Calculated properties

Li2AcInS4 [I-42m]
functional: r2SCAN
V/N: 22.2 Å3/atom